DFT results

## HfO2 (Pca21), F on O's site next to F on O's site, charge +1, spin 1/2, on the O site with 3 Hf at a mean 2.10 Å and the O site with 3 Hf at a mean 2.10 Å, about C1 symmetry, nucleus: Hf with 7 O at 2.05 to 2.23 Å, 3.34 Å from the atom with the most spin
HSE06 results
remark: hardly checked against measurements for such a metal; this charge is never the stable one; the electron may be partly the host's own; the orbital term is left out, and may be large; the isotropic part lacks core polarization
isotropic ¹⁷⁷Hf hyperfine coupling a: 35.5 MHz
axial ¹⁷⁷Hf hyperfine coupling b (A∥ = a + 2b): -0.94 MHz